When Ag$_2$CdSiSe$_2$Te$_2$ [Fmm2] (under biaxial strain of -1% in the (001) plane) is calculated with r²SCAN, the energy relative to the unstrained structure is 0.891 meV/atom and the average in-plane stress (tensile positive) is -0.477 GPa. We ran GGA-PBEsol on Sn$_2$MgO$_3$ [Pmn2$_1$] (+2% biaxial strain parallel to (001), zero out-of-plane strain) and found that its onset of the high-absorption region (α ≥ 10/μm) is 1.586 eV, its power reflection coefficient at 589 nm is 28.00 %, its n(589 nm) is 3.046, its imaginary part of the refractive index at 589 nm is 0.744, its n(193 nm) is 1.567 and its imaginary part of the refractive index at 193 nm is 1.066.